Simulation summary

| Formula | Space group | System | Functional | Remark | Result |
|---|---|---|---|---|---|
| amorphous oxide with a metal composition of In:Ga:Zn = 2:1:1 | - | O atom (bonded to 2 In and 1 Ga; 3.18 Å from the defect) at an O vacancy holding one H (charge -1; as H on metal; the missing O was bonded to 1 In, 1 Ga and 1 Zn; nearest metals In at 2.2 Å, In at 2.6 Å, Ga at 3.3 Å, Zn at 3.6 Å and Ga at 3.8 Å) | HSE06 on r2SCAN geometries | such values missed their lab check; a learned potential made the glass; it may ionize in a larger cell; metals trap two of the electrons, and in HSE06 such forms are almost never as stable as charge +1; includes a lasting rearrangement of the glass | ¹⁷O quadrupolar coupling constant C_Q 4.79 MHz |
| nitrogen incorporated in place of oxygen in the amorphous InGaZnO₄ network | - | charge 0, with N bonded to Zn at 1.93 Å, Ga at 1.99 Å, In at 2.13 Å | DFT-r2SCAN | a learned potential made the glass | QTAIM charge of that N atom -1.17 e |
| oxygen vacancy near the a-HfO₂/a-Al₂O₃ interface | - | 4-coordinated site (all Hf) in amorphous HfO₂, 5.2 Å away from interface 2 | DFT-HSE06 | one site in one model; a lower structure may be missing; this method missed its lab check; includes rebonding | ΔQ (+2/0) 17.1 amu^½ Å |
| 3C-SiC | F-43m | Gaᵢ, most stable configuration on the diffusion path | DFT-PBEsol | a rival form or path lies close; not checked against measurements | lowest principal value of the elastic dipole tensor for q = +3, E_F = E_VBM (positive = expansive) 17.3 eV; middle eigenvalue of the elastic dipole tensor, charge state +3, E_F at the valence band maximum (positive for lattice expansion) 17.7 eV; maximum eigenvalue of the elastic dipole tensor P_ij for q = +3 and E_F = E_VBM (positive = expansive) 18.7 eV |